{"compound": "the reaction Ru(PF3)* → Ru* + PF3* on Ru(0001) precovered with 9.8 O per nm²", "system": "1.02 nm² cell", "method": "RPBE//rev-vdW-DF2", "remark": "the barrier may be too high, as the path starts above the reactants' lowest state; the saddle has no imaginary mode on a rigid slab", "activation energy from the adsorbed reactant [eV]": 1.49}